Calculated properties

hexagonal HfIn$_2$CdO$_6$ (#187) was studied in MACE-MPA-0 (machine-learned potential), where its volume equals 14.5 Å³ per atom.
Within PET-OMat-S (machine-learned potential), orthorhombic Ni$_3$CoHf$_2$Si$_4$ (#21) is found to have a volume of 13.5 Å³ per atom.